Within r2SCAN+rVV10, polar orthorhombic (Pca21) ZrO2 with Al on 6.25% of the cation sites and compensating vacancies on 1.56% of the O sites ((111) film at +1% biaxial strain, one quasi-random Zr30Al2O63 cell, uniform polarization reversal with oxygen crossing the cation planes, through Pbcm) is found to have a transition-state cell volume normalised by the number of cation sites of 33.38 Å3 and a calculated E_gap (at the transition state) of 3.77 eV.
Within r2SCAN+rVV10, wurtzite-structure Al0.75Sc0.25N with 8.33% of its cation sites occupied by Ga (film orientation (0001), -1% biaxial strain, Al32Sc12Ga4N48 simulation cell, one quasi-random structure) is found to have a volume/cation of 22.38 Å3, a c/a ratio of 1.590, an average internal structural parameter u of 0.3851 and a mean in-plane stress (tensile positive) of -3.6 GPa.
Within r2SCAN+rVV10, polar orthorhombic (Pca21) ZrO2 with Ti on 25% of the cation sites (stress-free, one quasi-random Zr24Ti8O64 cell) is found to have a volume/cation of 33.28 Å3 and a mean anion polar displacement (fluorite reference) of 0.191 angstrom.
wurtzite AlN with Ca on 12.5% of the cation sites and Ge on 12.5% of the cation sites (stress-free, one quasi-random Al36Ca6Ge6N48 cell, lowest unconstrained path found for polarization reversal in 48 formula units) was studied in r2SCAN+rVV10, where its transition-state cell volume normalised by the number of cation sites equals 22.79 Å3, its ratio of lattice constants c/a at the transition state equals 1.623 and its calculated E_gap (at the transition state) equals 2.55 eV.
Within r2SCAN+rVV10, tetragonal (P42/nmc) ZrO2 with Al on 12.5% of the cation sites and Ta on 12.5% of the cation sites (stress-free, one quasi-random Zr24Al4Ta4O64 cell) (remark: the tetragonal cell is distorted, and is tetragonal only on average) is found to have a volume/cation of 33.12 Å3.
Within r2SCAN+rVV10, layered hexagonal GaN (layers constrained to be planar) doped with 6.25% Be on the cation sublattice and charge-compensated by 2.08% vacancies on the N sublattice (zero pressure, one Ga45Be3N47 SQS) is found to have a volume/cation of 21.84 Å3 and a c/a ratio of 1.421.
Within r2SCAN+rVV10, Mg/Mo co-substituted wurtzite AlN with cation-site fractions of 25% Mg and 8.33% Mo (0 GPa, one Al32Mg12Mo4N48 quasirandom supercell, spatially uniform +P to −P switching through P6_3/mmc) (remark: an electronic state is unsure) is found to have a transition-state cell volume normalised by the number of cation sites of 21.22 Å3 and a ratio of lattice constants c/a at the transition state of 1.310.
Within r2SCAN+rVV10, ZrO2 in the polar orthorhombic Pca2_1 structure with Ce replacing 6.25% of the cations, the dopants filling adjacent (001) cation planes of the polar phase in turn (Zr30Ce2O64 simulation cell under stress-free conditions, homogeneous 180° switching with the roles of the ferroelectric and spacer layers reversed) is found to have a transition-state cell volume normalised by the number of cation sites of 34.40 Å3 and a calculated E_gap (at the transition state) of 2.56 eV.
ZrO2:Lu (Pca2₁, 18.8% cation-site substitution, 4.69% of O sites vacant for charge balance) (zero pressure, one Zr26Lu6O61 SQS) was studied in r2SCAN+rVV10 (remark: the polar phase is strongly distorted), where its volume/cation equals 34.31 Å3 and its mean anion polar displacement (fluorite reference) equals 0.173 angstrom.
Within r2SCAN+rVV10, polar orthorhombic (Pca21) Hf0.5Zr0.5O2 with Y on 3.12% of the cation sites, Sc on 3.12% of the cation sites and compensating vacancies on 1.56% of the O sites (stress-free, one quasi-random Hf15Zr15YScO63 cell) is found to have a volume/cation of 33.71 Å3 and a mean anion polar displacement (fluorite reference) of 0.272 angstrom.
tetragonal (P42/nmc) ZrO2 with Gd on 12.5% of the cation sites and compensating vacancies on 3.12% of the O sites (clamped to the polar phase's (001) plane at -2% biaxial strain, in its own lowest orientation, one quasi-random Zr28Gd4O62 cell) was studied in r2SCAN+rVV10, where its volume/cation equals 33.76 Å3 and its mean in-plane stress (tensile positive) equals -3.7 GPa.
Within r2SCAN+rVV10, wurtzite AlN with La on 8.33% of the cation sites ((0001) film at -3% biaxial strain, one quasi-random Al44La4N48 cell, lowest unconstrained path found for polarization reversal in 48 formula units) is found to have a transition-state cell volume normalised by the number of cation sites of 21.99 Å3, a ratio of lattice constants c/a at the transition state of 1.731 and a calculated E_gap (at the transition state) of 2.95 eV.
Within r2SCAN+rVV10, polar orthorhombic (Pca21) Hf0.5Zr0.5O2 with Y on 6.25% of the cation sites, Ce on 3.12% of the cation sites and compensating vacancies on 1.56% of the O sites (stress-free, one quasi-random Zr15Hf14Y2CeO63 cell) is found to have a volume/cation of 34.07 Å3 and a mean anion polar displacement (fluorite reference) of 0.264 angstrom.
Hf0.5Zr0.5O2:Sc (Pca2₁, 6.25% cation-site substitution, 1.56% of O sites vacant for charge balance) (film orientation (001), -1% biaxial strain, Hf15Zr15Sc2O63 simulation cell, one quasi-random structure) was studied in r2SCAN+rVV10, where its volume/cation equals 33.05 Å3, its mean anion polar displacement (fluorite reference) equals 0.279 angstrom and its mean in-plane stress (tensile positive) equals -4.8 GPa.
ZrO2:Ba (Pca2₁, 6.25% cation-site substitution, 3.12% of O sites vacant for charge balance) (zero pressure, one Zr30Ba2O62 SQS) was studied in r2SCAN+rVV10, where its volume/cation equals 34.56 Å3 and its mean anion polar displacement (fluorite reference) equals 0.295 angstrom.
Within r2SCAN+rVV10, tetragonal (P42/nmc) Hf0.5Zr0.5O2 with Lu on 12.5% of the cation sites and Ta on 12.5% of the cation sites (stress-free, one quasi-random Hf12Zr12Lu4Ta4O64 cell) is found to have a volume/cation of 33.49 Å3.